Simulation summary

ωB97X-D3(BJ) run on gaseous AlCl2(hmds)⁻, doublet, anion of: (bis(trimethylsilyl)amido)dichloroaluminium finished: Hirshfeld partial charge on aluminum = 0.22 e, Hirshfeld charge on each Cl atom = -0.32 e, Hirshfeld fragment charge, hmds = -0.55 e, spin population (Hirshfeld) of the aluminum atom = 0.68, integrated spin density on each Cl atom (Hirshfeld partitioning) = 0.08, Hirshfeld spin population on the bis(trimethylsilyl)amido ligand = 0.17